We ran r2SCAN on rhombohedral WHfCSi in R3m, No. 160 and found that its V/N is 14 Å³ per atom.
When monoclinic AuIn2Sn2 in C2/c, No. 15 (+1.2% uniaxial strain along [001]) is calculated with PBE, the V/N is 26 Å³ per atom.
We ran PET-MAD-S 1.6 (machine-learned potential) on hexagonal InAlO3 in P63/mmc, No. 194 (-0.5% biaxial strain in the (0001) plane) and found that its V/N is 11 Å³ per atom.
When trigonal Pb3HfZr2O9 in P3m1, No. 156 (-1.5% biaxial strain in the (0001) plane) is calculated with PBEsol, the V/N is 14 Å³ per atom.